DFT results

formula & space group & functional & mean surface energy of the equilibrium shape, from slabs that a learned potential relaxed and DFT didn't [J/m²] & share of the equilibrium shape on its main form of face, from slabs that a learned potential relaxed and DFT didn't [%] & flatness of the equilibrium shape, from slabs that a learned potential relaxed and DFT didn't & elongation of the equilibrium shape, from slabs that a learned potential relaxed and DFT didn't & sphericity of the equilibrium shape, from slabs that a learned potential relaxed and DFT didn't \\
\hline
Na3 O12 S3 V1 & R-3 & a learned potential, on slabs that it relaxed and DFT didn't & 0.46 & 68 & 1 & 2.21 & 0.86 \\
Mo1 O6 W1 & P-6 & a learned potential, on slabs that it relaxed and DFT didn't & 0.39 & 77 & 1 & 2.55 & 0.83 \\